Computed values

Within r2SCAN, a Zn atom (with a share of the trapped electrons; neighbours O at 1.96, 1.98 and 2.07 Å; nearest metal In at 2.62 Å; 3.88 Å from the defect) at interstitial H (charge -1; as a hydroxyl; nearest metals Zn at 2.5 Å, In at 2.6 Å, In at 2.6 Å, Zn at 2.7 Å and In at 2.9 Å) in a-In-Zn-O (cation ratio In:Zn = 2:1) (remark: a learned potential made the glass; it may ionize in a larger cell; metals trap two of the electrons, and in HSE06 such forms are almost never as stable as charge +1; includes a lasting rearrangement of the glass) is found to have a gain of s electrons in the atom's sphere (relative to the same atom without the defect) of 0.06.
Within PBEsol at r²SCAN's lattice, Al on Hf's site next to S on O's site in monoclinic HfO2 (P21/c) (charge +3, at a 3-fold site of O, C1 symmetry, local vibrational mode: the 2nd highest of 2, mainly a stretch of O-S) (remark: its lab check passed, but had no case like this; may lie within the host's longitudinal optical band) is found to have a harmonic wavenumber of 833 cm-1.
Al on Ti's site next to interstitial H in anatase TiO2 (I41/amd) (charge +1, spin 1/2, about Cs symmetry, nucleus: Ti with 6 O at 1.85 to 2.08 Å, 2.08 Å from the atom with the most spin) was studied in HSE06 (remark: a lower, rearranged state exists), where its principal ⁴⁷Ti hyperfine value (smallest in size) equals 2.80 MHz, its principal ⁴⁷Ti hyperfine value (middle in size) equals 3.31 MHz, its principal ⁴⁷Ti hyperfine value (largest in size) equals 3.48 MHz and its core-polarization part of the isotropic ⁴⁷Ti hyperfine coupling equals -1.13 MHz.
A Zn atom (bonded to 5 O; to 4 O without the defect; 3.27 Å from the defect) at an O vacancy with one H 3.2 Å away (charge -1; as H on metal; the missing O was bonded to 1 In, 1 Ga and 2 Zn; the metals nearest to the vacant site are Ga at 1.5 Å, In at 1.9 Å, Zn at 2.2 Å, In at 3.0 Å and In at 3.6 Å) in amorphous mixed oxide of indium, gallium and zinc in the atomic proportions 2:1:2 was studied in LAK on r²SCAN geometries (remark: such values missed their lab check; a learned potential made the glass; metals trap two of the electrons, and in HSE06 such forms are almost never as stable as charge +1; the sign means little, as η is near 1), where its quadrupole coupling C_Q of ⁶⁷Zn equals 18.9 MHz.
Within rev-vdW-DF2, the band of the O-C stretch of CH3 bonded to O (one mode per cell) at the reacting site after the step MeOH → OMe* + H* (MeOH dissociates at a bond to H) on O/Ru(0001) at θ = 1/4 ML, hcp hollow sites, (2×2) (1.0 nm² cell) (remark: such values missed their lab check in r2SCAN+rVV10; the product may have lower forms) is found to have a harmonic wavenumber of 975 cm-1.
a shorted FeCAP made of (001)-oriented Pca21 Hf0.5Zr0.5O2 and (100)-oriented, oxygen-terminated RuO2 electrodes (8 cation planes thick, ordered alloy, rutile RuO2 strained to fit the film, abrupt single-domain model, polarization counted from cubic fluorite, with 1 O added for each outermost cation at its top interface, at the bottom electrode) was studied in LDA on r²SCAN+rVV10 geometries (remark: the same calculation in r2SCAN+rVV10 missed its lab check; carriers spilled into the film in r2SCAN+rVV10, so barriers and fields reflect a pinned band edge, not the interface; sensitive to spin; includes any change in the interface's bonding), where its change in the electron barrier on polarization switching (pointing away from the electrode minus toward it) equals 1.42 eV.
An O atom (bonded to 1 Ga at 1.87 Å and 2 In at 2.07 to 2.22 Å; 3.4 Å from the defect's centre; 3.1 Å into the amorphous In3GaZn2O8 from the interface) at an O vacancy with added 2 H (charge +2; 1.3 Å into the amorphous In3GaZn2O8 from the interface) in a stack of amorphous HfO2/amorphous In3GaZn2O8 heterostructure was studied in PBEsol ΔSCF on HSE06 geometries (remark: atoms' shifts narrowly missed their lab check; one small model of the interface), where its core-level O 1s binding-energy shift (relative to the same atom without the defect) equals 0.35 eV, its initial-state part of the O 1s shift (relative to the same atom without the defect) equals 0.44 eV and its final-state (screening) part of the O 1s shift (relative to the same atom without the defect) equals -0.09 eV.
Within r2SCAN, Pd migration by the interstitial mechanism in TaSi2 (P6222) (remark: not checked against measurements) is found to have a migration barrier (along [100]) of 1.48 eV, a migration barrier (in all three dimensions) of 1.74 eV and a solution energy at the highest saddle (against bulk Pd) of 4.57 eV.
V_Ge near the SiO2/Si0.25Ge0.75(001) interface (Si0.25Ge0.75 strain-relaxed) (4.7 Å into the Si0.25Ge0.75 from interface 2, at a site bonded to 3 Ge + 1 Si, Fermi level at the VBM of Si0.25Ge0.75, against Ge) was studied in HSE06 (remark: one site in one model; includes a wider rearrangement of the stack; not converged with the cell's size; not checked against measurements), where its formation energy (charge -1) equals 3.44 eV, its formation energy (charge -3) equals 4.91 eV and its formation energy (charge -4) equals 6.09 eV.
wurtzite GaN with P on 8.33% of the anion sites (stress-free, Ga48P4N44 cell) was studied in PBEsol (remark: not checked against measurements), where its static permittivity perpendicular to c (at fixed strain) equals 10.81 and its static permittivity along c (at fixed strain) equals 12.23.
Within HSE06, H_i near the interfaces of the ZrO2/SiO2/Si(001) stack (2.1 Å into the amorphous SiO2 from interface 2, the first interface of SiO2 with ZrO2, bonded to 1 O at charge +1, bonded to 1 Zr at charge -1) (remark: one site in one model; this method missed its lab check; includes rebonding) is found to have a mass-weighted displacement ΔQ between the charge states (+1/-1) of 11.4 amu^½ Å.
the precursor complex for the gas-phase IrCl3 + SiCl2 → Ir(SiCl3)Cl2 insertion (triplet) was studied in PW6B95-D3(BJ)//ωB97X-D3(BJ) (remark: not checked against measurements; strong spin-orbit coupling is left out), where its enthalpy at 298 K relative to the separated reactants equals -205.1 kJ/mol.